First-principles data

PBE+D3(BJ) predicts that a neutral Te-on-Sn antisite in SnZnSeTe (space group R3m) (28-atom cell) has a mean outward NN displacement Δr around the defect of 0.028 angstrom and a largest displacement magnitude among host-lattice atoms of 0.944 angstrom.